Calculated properties

The reaction SiH2(NEt2)2 → SiH(NEt2)2* + H* (SiH2(NEt2)2 = bis(diethylamino)silane) at a full inhibitor layer of butanethiol (bound by BuSH → C4H9S* + ½ H2; 6.1 per nm²) on bare W(110) (1.48 nm² cell) was studied in rev-vdW-DF2//r2SCAN+rVV10 (remark: not checked against measurements; from a constrained structure, not a true saddle; the inhibitors move aside, over an unknown barrier), where its ΔETS (vs. separated reactants) equals 8.67 eV, its ETS − EIS, with the adsorbed state as initial state (IS) equals 9.08 eV and its ΔE‡ shift of the TS level by the inhibitor (inhibited − uninhibited, best site on each) equals 12.08 eV.
Within transition-state theory on rev-vdW-DF2//r2SCAN+rVV10, the reaction MoO2Cl2 → MoO2Cl* + Cl* at a full inhibitor layer of bis(dimethylamino)dimethylsilane (bound by SiMe2(NMe2)2 → SiC4H12N* + C2H6N*; 1.3 per nm²), less one molecule per cell, on clean C54-TiSi₂(001) (1.57 nm² periodic slab, gas held at 10 Pa) (remark: not checked against measurements; an upper limit; its electronic state is in doubt; other bonds change too; the slab has a lower form; with estimated vibrations) is found to have a log10 of the net rate per site in s⁻¹ at 250 °C, for this reaction in the absence of competing ones of 4.2, a log10 of the net rate per site in s⁻¹ at 400 °C, for this reaction in the absence of competing ones of 4.2 and a log10 of the net rate per site in s⁻¹ at 550 °C, for this reaction in the absence of competing ones of 4.1.
The reaction [C3H5O]* + Ru(tmm)(CO)3 → [C3H5O]Ru(tmm)(CO)2* + CO (Ru(tmm)(CO)3 = tricarbonyl(trimethylenemethane)ruthenium) at a full inhibitor layer of acetone (bound by acetone → C3H5O* + ½ H2; 4.4 per nm²), less one molecule per cell, on clean Ru(0001) surface (1.57 nm² periodic slab, gas held at 10 Pa) was studied in transition-state theory on optB88-vdW//r2SCAN+rVV10 (remark: not checked against measurements; a lower path may exist; from a constrained structure, not a true saddle; the top may be a constrained point on the way into the layer; with estimated vibrations), where its log10(k/s⁻¹) from the adsorbed state at 250 °C equals 8.1.
The reaction [C9H21NO3Si]H* + HfCl4 → [C9H21NO3Si]HfCl3* + HCl at a full inhibitor layer of (3-aminopropyl)triethoxysilane (bound by APTES → SiC9H22NO3* + H*; 1.7 per nm²), less one molecule per cell, on a-Si₃N₄ slab terminated by NH₂ (4.3 nm⁻²) and NH (4.3 nm⁻²) (1.16 nm² periodic slab, gas held at 10 Pa) was studied in transition-state theory on optB88-vdW//r2SCAN+rVV10 (remark: not checked against measurements; its edge-sharing tetrahedra may be unusually reactive; no saddle was found; one patch of a glass that a learned potential made; the products lie above the transition state; the slab has a lower form; with estimated vibrations), where its log10 of the net rate per site in s⁻¹ at 150 °C, for this reaction in the absence of competing ones equals -7.9, its log10 of the net rate per site in s⁻¹ at 250 °C, for this reaction in the absence of competing ones equals -3.2 and its log10 of the net rate per site in s⁻¹ at 350 °C, for this reaction in the absence of competing ones equals -0.1.
Within rev-vdW-DF2//r2SCAN+rVV10, the reaction [CHO2]* + Ru(tmm)(CO)3 → [CHO2]Ru(tmm)(CO)2* + CO (Ru(tmm)(CO)3 = tricarbonyl(trimethylenemethane)ruthenium) at a full inhibitor layer of HCOOH (bound by HCOOH → CHO2* + ½ H2; 6.7 per nm²) on bare Cu(111) (1.48 nm² cell) (remark: not checked against measurements) is found to have an E(adsorbed products) − E(separated reactants) of 0.73 eV and a ΔEr for non-interacting reactants going to non-interacting products of 0.91 eV.
Within transition-state theory on r2SCAN+rVV10, the reaction Si-H* + Hf(MeCp)2Me(OMe) → Si-Hf(MeCp)2(OMe)* + CH4 (Hf(MeCp)2Me(OMe) = methoxo(methyl)bis(methylcyclopentadienyl)hafnium) on α-cristobalite SiO2(101) with 4.9 Si-H per nm² (1.63 nm² cell, gas at 10 Pa) (remark: this method missed its lab check on sticking probabilities; with estimated vibrations) is found to have a log10 of the net rate per site in s⁻¹ at 150 °C, for this reaction in the absence of competing ones of -18.6, a log10 of the net rate per site in s⁻¹ at 250 °C, for this reaction in the absence of competing ones of -15.9, a log10 of the net rate per site in s⁻¹ at 350 °C, for this reaction in the absence of competing ones of -14.0 and a log10 of the net rate per site in s⁻¹ at 450 °C, for this reaction in the absence of competing ones of -12.7.
The reaction C6H9* + H2 → BuCCH + H* at a full inhibitor layer of 1-hexyne (bound by BuCCH → C6H9* + ½ H2; 5.6 per nm²) on clean TiN(100) (1.78 nm² periodic slab, gas held at 10 Pa) was studied in transition-state theory on rev-vdW-DF2//r2SCAN+rVV10 (remark: r2SCAN+rVV10 missed its lab check on layers' densities and losses; may be too slow, as its settled product isn't used), where its log10 of the net rate per site in s⁻¹ at 150 °C, for this reaction in the absence of competing ones equals -8.7, its log10 of the net rate per site in s⁻¹ at 250 °C, for this reaction in the absence of competing ones equals -5.5, its log10 of the net rate per site in s⁻¹ at 350 °C, for this reaction in the absence of competing ones equals -3.3 and its log10 of the net rate per site in s⁻¹ at 450 °C, for this reaction in the absence of competing ones equals -1.8.
Within rev-vdW-DF2//r2SCAN+rVV10, the reaction Si(OH)(OtBu)3 → Si(OtBu)3* + OH* (Si(OH)(OtBu)3 = tris(tert-butoxy)(hydroxy)silane) at a full inhibitor layer of aniline (bound by aniline → C6H6N* + ½ H2; 2.6 per nm²), less one molecule per cell, on clean Mo(110) surface (1.54 nm² of surface per supercell) (remark: not checked against measurements; from a constrained structure, not a true saddle) is found to have a ΔETS (vs. separated reactants) of 0.51 eV, an ETS − EIS, with the adsorbed state as initial state (IS) of 1.74 eV and a ΔE‡ shift of the TS level by the inhibitor (inhibited − uninhibited, best site on each) of 2.09 eV.
Within HSE06-D3(BJ)//r2SCAN+rVV10, the reaction [C6H4N3]* + HfCp(NMe2)3 → NMe2* + [C6H4N3]Hf(C5H5)(NMe2)2* (HfCp(NMe2)3 = (cyclopentadienyl)tris(dimethylamido)hafnium) at a full inhibitor layer of benzotriazole (bound by benzotriazole + OH* → C6H4N3* + H2O; 4.2 per nm²) on amorphous HfO₂ with 6.7 OH per 100 Å² of surface (1.19 nm² of surface per supercell) (remark: not checked against measurements; a higher saddle may lie on the way; from a constrained structure, not a true saddle; one patch of a glass that a learned potential made) is found to have a ΔETS (vs. separated reactants) of 2.13 eV and an ETS − EIS, with the adsorbed state as initial state (IS) of 3.09 eV.
The reaction MoCl5 → MoCl4* + Cl* at a full inhibitor layer of aniline (bound by aniline → C6H6N* + ½ H2; 2.4 per nm²), less one molecule per cell, on bare Ta(110) (1.23 nm² cell, gas at 10 Pa) was studied in transition-state theory on rev-vdW-DF2//r2SCAN+rVV10 (remark: not checked against measurements; its electronic state is in doubt; the product can fall back, so it assumes a further step that takes 1 s; with estimated vibrations), where its log10 of the net rate per site in s⁻¹ at 250 °C, for this reaction in the absence of competing ones equals -1.4, its log10 of the net rate per site in s⁻¹ at 400 °C, for this reaction in the absence of competing ones equals -1.1 and its log10 of the net rate per site in s⁻¹ at 550 °C, for this reaction in the absence of competing ones equals -0.9.
Within transition-state theory on optB88-vdW//r2SCAN+rVV10 (no better than guessing on published processes), the initial uptake of tricarbonyl(trimethylenemethane)ruthenium with no inhibitor on Si(100)-(2×1), with one OH and one H on each dimer, and every OH on the same side of the row versus amorphous SiO2 with 4.1 OH per nm² (precursor at 10 Pa) (remark: r2SCAN+rVV10 missed its lab check on sticking probabilities; first steps on ideal surfaces, not a film's selectivity; one patch of a glass that a learned potential made; the limits are for a further step that takes 1 s or no time; the reference surface relaxed to a lower form; the slab has a lower form; this approach missed its lab check on selectivity) is found to have a lower limit of log10 of the uptake rate on hydroxylated Si over that on SiO2 (150 °C) of -6.0, a lower limit of log10 of the uptake rate on hydroxylated Si over that on SiO2 (250 °C) of -7.4, a lower limit of log10 of the uptake rate on hydroxylated Si over that on SiO2 (350 °C) of -7.8, a upper limit of log10 of the uptake rate on hydroxylated Si over that on SiO2 (150 °C) of -4.4, a upper limit of log10 of the uptake rate on hydroxylated Si over that on SiO2 (250 °C) of -1.4 and a upper limit of log10 of the uptake rate on hydroxylated Si over that on SiO2 (350 °C) of 1.0.
H2 adsorbed on amorphous Al₂O₃ (7.2 OH per nm²) after chemisorption of Mo(PhEt)2 as O-Mo(PhEt)(PhEt·H)* at O-H* sites, with no ligand released (2.22 nm² periodic slab, gas held at 10 Pa) was studied in transition-state theory on ωB97M-V//r2SCAN+rVV10 (remark: not checked against measurements; one patch of a glass that a learned potential made; the slab has a lower form), where its log10 of the fractional coverage of physisorbed or chemisorbed intact molecules in equilibrium with the gas at 250 °C, not counting reactions equals -7.4.
Bis(ethylcyclopentadienyl)ruthenium adsorbed on a full inhibitor layer of aniline (bound by aniline → aniline*; 1.3 per nm²) on bare Ir(111) (1.59 nm² cell, gas at 10 Pa) was studied in transition-state theory on r2SCAN+rVV10 (remark: not checked against measurements; with estimated vibrations), where its log10 of the fractional coverage of physisorbed or chemisorbed intact molecules in equilibrium with the gas at 250 °C, not counting reactions equals -1.9.
Within transition-state theory on rev-vdW-DF2//r2SCAN+rVV10, the reaction Ru(CO)3(tmm·H)* + H2 → RuH(CO)3(tmm·H)* + H* (with that H on an atom that held the fragment) on amorphous MoO3 with 4.1 OH per nm² (a model of molybdenum's native oxide), carrying the product of O-H* + Ru(tmm)(CO)3 → O-Ru(CO)3(tmm·H)* (1.46 nm² cell, gas at 10 Pa) (remark: not checked against measurements; a lower path may exist; one patch of a glass that a learned potential made; the path was followed in a higher electronic state; with estimated vibrations) is found to have a log10(k/s⁻¹) from the adsorbed state at 250 °C of -7.3.
Within ωB97M-V//r2SCAN+rVV10, the reaction Si-H* + Hf(NMe2)4 → Si-NMe2* + HfH(NMe2)3 (Hf(NMe2)4 = tetrakis(dimethylamido)hafnium) on H-terminated Si₀.₅Ge₀.₅(100)-(2×1) (one H per dimer atom) (1.22 nm² of surface per supercell) (remark: r2SCAN+rVV10 missed its lab check on barriers; an approximate top, which may be no true saddle; one random arrangement of the alloy) is found to have an ETS − EIS, with the adsorbed state as initial state (IS) of 0.79 eV and a ΔETS (vs. separated reactants) of -0.01 eV.
Within rev-vdW-DF2//r2SCAN+rVV10, the reaction MoO2(acac)* + H2 → MoHO(OH)(acac)* on hydroxylated monoclinic ZrO2(-111), with 4.5 bridging OH per nm², carrying the product of O-H* + MoO2(acac)2 → O-MoO2(acac)* + Hacac (1.33 nm² cell) (remark: not checked against measurements) is found to have an ETS − EIS, with the adsorbed state as initial state (IS) of 1.45 eV, a ΔETS (vs. separated reactants) of 1.30 eV and an E(adsorbed products) − E(separated reactants) of 0.49 eV.